Computed values

Formula  Case  Functional  Remark  Areal density of Zr(film)–Ti(electrode) contacts [per nm²]  Shortest Zr(film)–Ti(electrode) distance [Å]  Mean interfacial bond length between film Zr and electrode Ti [Å]
ferroelectric Pca2_1 Hf₀.₅Zr₀.₅O₂(001) film sandwiched between Ti-terminated TiN(111) electrodes under short-circuit conditions  8 cation planes thick, ordered alloy, rock-salt TiN strained to fit the film, abrupt single-domain model, polarization counted from cubic fluorite, with Al in place of the metal of the electrode's first plane at its top interface, polarized away from the top interface, at the interface that the polarization points toward  r²SCAN+rVV10  not checked against measurements; the film became distorted at an interface; the film reconstructed here  13.9  2.91  3.36